AsGaInP (space group P-4m2), under biaxial strain of -0.75% in the (001) plane by PBEsol => hole effective mass m_h* harmonically averaged over directions 0.078 m_0, E_strained − E_unstrained 0.895 meV/atom, mean in-plane stress σ_∥ (positive = tensile) -0.769 GPa
CrO (chromium oxide) (space group P4_2/mmc) by SCAN (remark: doubtful) => hole effective mass m_h* harmonically averaged over directions 1.339 m_0
K2CuAs (potassium copper arsenide) (space group Cmcm), pressure: 4.5 GPa by r2SCAN+D3(BJ) (remark: doubtful) => hole effective mass m_h* harmonically averaged over directions 2.727 m_0
Ga4InN5 (space group R-3m) by PBEsol (remark: doubtful) => hole effective mass m_h* harmonically averaged over directions 0.627 m_0
KYTi2O6 (space group P4/mmm) by PBE => hole effective mass m_h* harmonically averaged over directions 1.433 m_0
WMoSe4 (tungsten molybdenum selenide) (space group P-6m2) by r2SCAN+rVV10 (remark: doubtful: two programs disagree under rev-vdW-DF2) => hole effective mass m_h* harmonically averaged over directions 0.887 m_0
Pb2YNbO6 (lead yttrium niobium oxide) (space group Fm-3m) by PBEsol (remark: doubtful) => hole effective mass m_h* harmonically averaged over directions 1.468 m_0
YScAl2N4 (yttrium scandium aluminum nitride) (space group Pmm2), ε_biax = -3% in the (001) plane, all other strains zero by LDA => hole effective mass m_h* harmonically averaged over directions 0.429 m_0
Li2NbTaO6 (lithium niobium tantalum oxide) (space group R-3) by PBE (remark: doubtful) => hole effective mass m_h* harmonically averaged over directions 1.838 m_0
AlNbO4 (aluminum niobium oxide) (space group P-4m2) by PBE (remark: doubtful) => hole effective mass m_h* harmonically averaged over directions 1.047 m_0
NaLiCu2O4 (space group P-1) by PBE+D3(BJ) (remark: doubtful) => hole effective mass m_h* harmonically averaged over directions 2.966 m_0
MgLa2O4 (magnesium lanthanum oxide) (space group I4/mmm), ε_[110] = +1.6%, uniaxial by LDA (remark: doubtful) => hole effective mass m_h* harmonically averaged over directions 1.816 m_0